{"compound": "(0 0 1) NbTa₂C₃ surface", "space_group": "Immm", "system": "14.3 Å thick film", "method": "PBE", "mean distance to the nearest neighbour [Å]": 2.190, "distance between the film's outermost nuclei [Å]": 12.72, "shortest distance between two atoms [Å]": 2.095}
{"compound": "ferroelectric LiTaO3", "space_group": "R3c", "system": "(11-20) surface, 7.8 Å film", "method": "r²SCAN", "mean distance to the nearest neighbour [Å]": 1.897, "distance between the film's outermost nuclei [Å]": 7.684, "shortest distance between two atoms [Å]": 1.781}
{"compound": "Ga₂Au", "system": "(111) slab, t ≈ 7 Å, outermost Ga atoms replaced with Al", "method": "PBE", "mean distance to the nearest neighbour [Å]": 2.624, "height between the outermost atoms [Å]": 4.771, "distance from a replaced site to the nearest atom of the rest of the film [Å]": 2.596}
{"compound": "TiSiO4", "space_group": "Cmmm", "system": "(100) surface, 12.6 Å film", "method": "PBE", "mean distance to the nearest neighbour [Å]": 1.789, "distance between the film's outermost nuclei [Å]": 12.19, "shortest distance between two atoms [Å]": 1.684}
{"compound": "(11-20) ZnSiAsBi surface", "space_group": "R3m", "system": "8.3 Å thick film", "method": "PBEsol", "mean distance to the nearest neighbour [Å]": 2.425, "distance between the film's outermost nuclei [Å]": 6.803, "shortest distance between two atoms [Å]": 2.266}
{"compound": "W₃NbTe₂S₂Se₄", "system": "ultrathin sheet", "method": "r²SCAN", "mean distance to the nearest neighbour [Å]": 2.509, "height between the outermost atoms [Å]": 3.802, "lattice constant a [Å]": 6.753, "lattice constant b [Å]": 6.757, "mean distance from S to its 3 nearest neighbours [Å]": 2.417, "mean distance from Te to its 3 nearest neighbours [Å]": 2.752}
{"compound": "CuCrS2", "space_group": "R3m", "system": "(11-20) surface, 5.2 Å film", "method": "PBEsol", "mean distance to the nearest neighbour [Å]": 2.231, "distance between the film's outermost nuclei [Å]": 3.691, "shortest distance between two atoms [Å]": 2.173}
{"compound": "(1 0 0) NiCoHfSi₂ surface", "space_group": "I-4m2", "system": "3.7 Å thick film", "method": "PBEsol", "mean distance to the nearest neighbour [Å]": 2.242, "distance between the film's outermost nuclei [Å]": 2.978, "shortest distance between two atoms [Å]": 2.189}